First-principles data

When In on the Sn site (site 2 of 3) in ordered Sn1.5Ge1.5N4 (space group Pm, No. 6) (1 out of 6) is calculated with DFT (LDA), the substitution energy is 1.55 eV. We ran DFT (LDA) on Sc4AlInN6 (space group Cm) and found that its atomic volume is 10.8 Å³ per atom.